Formula; Space group; Case; Functional; Remark; Result; expt.
hexagonal WS2 (tungsten disulfide); P63/mmc, No. 194; [11-20], [0001] shear strain component = +4.5%; HSE06@PBE; -; calculated smallest direct gap 2.361 eV; unstrained WS2 (P63/mmc): smallest direct gap = 1.98 eV (300 K, A exciton transition energy, exciton binding not added)
tetragonal Lu4Sb2O; I4/mmm, No. 139; -; MACE-MPA-0 (machine-learned potential); doubtful: it relaxed to a cell whose proportions differ from the given one's by over 8%; "G_H 12.36 GPa; VRH Young's modulus 35.20 GPa; c11 112.0 GPa; c12 54.17 GPa; c13 55.40 GPa; c33 150.5 GPa"; -